Calculated properties

HSE06 with spin-orbit coupling run on PbTh2O2 (#139) finished: HSE06 separation of the Weyl nodes closest to the Fermi level = 0.00 Å⁻¹, log10 of the conduction electron concentration in cm⁻³ at 300 K (HSE06) = 19.5
HSE06 with spin-orbit coupling run on Hg4Cd4PoTe7 (#216) finished: HSE06 separation of the Weyl nodes closest to the Fermi level = 0.00 Å⁻¹, log10 of the conduction electron concentration in cm⁻³ at 300 K (HSE06) = 17.2